[HSE06 on r²SCAN+rVV10 geometries] a free-standing (100) film of 6 cation layers cut from polar orthorhombic (Pca21) ZrO2, polar axis c, 2×1 cell, bare (remark: not checked against measurements): surface energy per unit area (mean of both faces) = 1.37 J/m², energy with respect to the bulk monoclinic (P21/c) phase = 430.2 meV per cation, energy of the parent bulk crystal relative to the bulk monoclinic (P21/c) phase = 62.7 meV per cation, abs(E_vac(top face) − E_vac(bottom face)) = 0.00 eV
[LDA on r²SCAN+rVV10 geometries] a free-standing (-111) film of 5 cation layers cut from monoclinic (P21/c) HfO2, 2×1 cell, bare (remark: not checked against measurements): surface energy per unit area (mean of both faces) = 1.40 J/m², energy with respect to the bulk monoclinic (P21/c) phase = 380.0 meV per cation, abs(E_vac(top face) − E_vac(bottom face)) = 0.00 eV